DFT results

1. amorphous InGaZnO4 (cooled at 3 K/ps), O atom (bonded to 1 In and 2 Ga; 3.10 Å from the defect) at an O vacancy holding one H (charge +1; as H on metal; the missing O was bonded to 2 In and 1 Zn; nearest metals Zn at 1.8 Å, In at 2.1 Å, In at 2.1 Å, Ga at 3.3 Å and Zn at 3.5 Å): HSE06 on r²SCAN geometries (remark: such values missed their lab check; a learned potential made the glass) oxygen-17 quadrupolar coupling C_Q 5.71 MHz